With r2SCAN, we obtain for Ca2VO3 [C2/m] a ΔE_f of -2.87 eV/atom.

Calculations on Ta3W3Li4 [Amm2, No. 38] with r2SCAN+D3(BJ) yield a ΔE_f of 0.54 eV/atom.